Computed values

r²SCAN on HSE06 geometries run on wurtzite GaN (P63mc), Be on Ga's site next to a vacancy of Ga, charge -1, spin 3/2, about C1 symmetry, nucleus: Ga with 4 N at 1.92 to 1.95 Å, 5.23 Å from the atom with the most spin finished: nuclear quadrupole coupling constant (NQCC) of gallium-69 = 9.37 MHz, Voronoi spin population of the atom = -0.007 electrons